Formula  Case  Method  Remark  F–Ga stretching force constant for the 2 nearest Ga atoms among the neighbors of F and of its initial site [eV/Å²]  F–Ga stretching force constant for the 3rd nearest Ga among the neighbors of F and of its initial site [eV/Å²]  k_stretch(F–Ga) for the 4th closest Ga to F among those adjacent to it or to its initial site [eV/Å²]
cubic GaSb  F_{Sb} defect, neutral, F relaxed off-center, resembling a vacancy-interstitial pair  GGA-PBEsol  from a small supercell, whose images affect the defect strongly; the host's gap nearly or wholly closes in this functional; sensitive to a small gap between the defect's levels  1.7  -0.2  0.2